DFT results

With DFT (r2SCAN), we obtain for triclinic calcium hafnium oxide (CaHf$_{15}$O$_{31}$) (P1) a volume of 12.0 Å³ per atom.

With DFT (r2SCAN), we obtain for tetragonal Ba$_2$YO$_3$F (P$\bar{4}$2$_1$m) (spin-unpolarized) a volume of 18.7 Å³ per atom.

With DFT (r2SCAN), we obtain for tetragonal Rb$_2$Ba$_{22}$Si$_8$O$_{39}$ (P4/m) a volume of 17.0 Å³ per atom.

With DFT (r2SCAN), we obtain for hexagonal zirconium tungsten molybdenum silicide (Zr$_4$W$_3$Mo$_3$Si$_2$) (P$\bar{6}$m2) a volume of 17.5 Å³ per atom.

Calculations on monoclinic TiWSiO$_7$ (P2$_1$) with DFT (r2SCAN) yield a volume of 16.6 Å³ per atom.

With DFT (r2SCAN), we obtain for triclinic sodium niobium oxide (Na$_{13}$Nb$_4$O$_{17}$) (P$\bar{1}$) a volume of 12.2 Å³ per atom.

With DFT (r2SCAN), we obtain for HgAl2SiO6 (P21/c) a volume of 10.8 Å³ per atom.

With r²SCAN+D4, we obtain for rhombohedral niobium sulfide (Nb$_4$S$_9$) (R3m) a volume of 22.9 Å³ per atom.

Calculations on tetragonal intermetallic CdGa$_4$ (I4/m) with r²SCAN+rVV10 yield a volume of 18.4 Å³ per atom.

With r²SCAN+rVV10, we obtain for triclinic CsScWO$_3$F$_4$ (P1) a volume of 16.6 Å³ per atom.

With DFT (r2SCAN), we obtain for cubic intermetallic TcAl (Pm$\bar{3}$m) (spin-unpolarized) a volume of 13.9 Å³ per atom.

With r²SCAN+rVV10, we obtain for cubic indium gallium phosphide (In$_7$GaP$_8$) (F$\bar{4}$3m) a volume of 24.8 Å³ per atom.

With r²SCAN+rVV10, we obtain for orthorhombic Sc$_7$PbB$_{12}$Bi (Pmm2) a volume of 12.4 Å³ per atom.

With DFT (r2SCAN), we obtain for hexagonal intermetallic Sc$_3$Mg$_2$Pt$_3$ (P6$_3$/mcm) a volume of 18.9 Å³ per atom.

Calculations on monoclinic tungsten molybdenum rhenium silicide (W$_4$Mo$_4$Re$_3$Si$_{22}$) (Cm) with DFT (r2SCAN) yield a volume of 13.3 Å³ per atom.

Calculations on Gd5IrSb4 (I4/m) with r²SCAN+rVV10 yield a volume of 28.9 Å³ per atom.